Computed values

At the PBEsol ΔSCF on r²SCAN+rVV10 geometries level, a Mg atom (in C5H5Mg; bonded to 5 C, and to 3 Pd of the surface) of reacted MgCp2 (split into C5H5Mg (on Pd) and C5H5 (on Pd)) on clean Pd(111) surface (coverage 0.95 per nm²) (remark: not checked against measurements; other products may be lower) shows a core-level Mg 2p3/2 binding-energy shift (relative to Mg bonded to 10 C in gaseous MgCp2, after adding the adsorbate-free surface's work function) of -1.86 eV.